HISS run on hexagonal CoFe2Mn(11-20) slab (space group P-6m2), film 4.9 angstroms in thickness (remark: doubtful) finished: work function Φ = 3.88 eV
r2SCAN+D3(BJ) run on monoclinic NpSe3 (space group P2_1/m), nanosheet, layer number N = 1 (remark: doubtful) finished: work function Φ = 5.32 eV
MS-B86bl run on As2HfNi, film, in (100) orientation,, thickness: approx. 10 Å, indexing: ordered cell, substitution: Bi for outermost As finished: work function Φ = 3.77 eV
SG4 run on CoNb2, film, in (101) orientation,, roughly 10 angstroms thick finished: work function Φ = 4.04 eV
LDA run on tetragonal Al2CaCu2(100) slab (space group P4/nmm), film 8.3 angstroms in thickness finished: work function Φ = 4.05 eV
HISS run on hexagonal ordered LaNiGe0.5Si0.5(11-20) slab (space group P-6m2), film 4.1 angstroms in thickness finished: work function Φ = 3.74 eV
r2SCAN run on orthorhombic CoLa3(100) slab (space group Pnma), film 10.4 angstroms in thickness finished: work function Φ = 2.95 eV
r2SCAN+SOC run on orthorhombic P4PdSr3(010) slab (space group Immm), film 13.6 angstroms in thickness finished: work function Φ = 3.29 eV
PBEsol run on tetragonal ordered In0.4Ga0.6As0.8Sb0.2(100) slab (space group I-4m2), film 6.3 angstroms in thickness (remark: doubtful) finished: work function Φ = 4.59 eV
HSE06 run on tetragonal Cu5Ta(110) slab (space group P4/mmm), film 3.8 angstroms in thickness finished: work function Φ = 4.28 eV
mBEEF run on tetragonal Ge2Pt7Zr(100) slab (space group I4/mmm), film 6.0 angstroms in thickness finished: work function Φ = 5.08 eV
HSE12s run on orthorhombic CaGaRhY(010) slab (space group Amm2), film 4.0 angstroms in thickness (remark: doubtful) finished: work function Φ = 2.73 eV